Simulation summary

D022 Al3Ti(112) / 7.3 O atoms per nm² / D022 Al3Ti(112) junction, lower layer first, close-packed directions parallel, aligned electrodes; r2SCAN + Landauer transport (remark: this method missed its lab check on sharp joins of pure metals; an idealized interface; it has moments that may be an artifact; a lower structure may exist); specific resistance 1.80 fΩ m²; mean electron reflection probability 48.2 %; Landauer conductance per area 0.2673 ×10¹⁵ S/m²
elementary step Rh(PF₃)₂* + * → Rh(PF₃)* + PF₃* on Rh(111); rev-vdW-DF2 (remark: an earlier saddle may be higher); Rh-F distance in the transition state (breaking bond) 2.85 Å; magnitude of the transition state's imaginary frequency (rigid slab) 27 cm-1; net Bader charge on the adsorbate in the transition state 0.06 e; zero-point correction to the forward barrier -0.01 eV
SnO2 (P42/mnm) with H on 1.04% of the O sites (5.7×10²⁰ cm⁻³), periodic array of neutral dopants, at the undoped r2SCAN lattice, no spin-orbit coupling; LAK on r2SCAN geometries (remark: not checked against measurements); dopant scattering potential for electrons (rms matrix element times cell volume, between states 0.57 Å⁻¹ apart and 1.07 eV from the band edge) 210 eV Å³
HfRhSn (P-62c), r2SCAN structure; HSE06 + Boltzmann transport with a constant mean free path (remark: not checked against measurements); transverse orbital magnetoresistance Δρ/ρ (averaged over three axes, with field times mean free path at 100 T nm) 1.0 %; transverse orbital magnetoresistance Δρ/ρ (averaged over three axes, with field times mean free path at 1000 T nm) 45 %; longitudinal orbital magnetoresistance Δρ/ρ (averaged over three axes, with field times mean free path at 100 T nm) 0.60 %; longitudinal orbital magnetoresistance Δρ/ρ (averaged over three axes, with field times mean free path at 1000 T nm) 27 %